DFT results

We ran optB88-vdW on ordered Ta0.25Nb0.75 [P2/m] (remark: without LO-TO splitting) and found that its top optical phonon is 200 cm⁻¹.